Computed values

Task: estimate the DFT (r2SCAN) result for a Zn atom (bonded to 4 O; to 3 O without the defect; 2.55 Å from the defect) at interstitial H (charge -1; as a hydroxyl; nearest metals Ga at 2.4 Å, Zn at 2.6 Å, In at 2.8 Å, Zn at 3.3 Å and Zn at 3.4 Å) in amorphous InGaZnO4 of low density (4.75 g/cm³) (remark: not checked against measurements; a learned potential made the glass; metals trap two of the electrons, and in HSE06 such forms are almost never as stable as charge +1; includes a lasting rearrangement of the glass; without the cell's charged background, about 0.2 eV higher per unit of positive charge; with the core hole its sign may differ).
Answer: initial-state Zn 1s binding-energy shift (relative to its element's mean in the defect-free film) -0.14 eV and initial-state Zn 1s binding-energy shift (relative to the same atom without the defect) -0.95 eV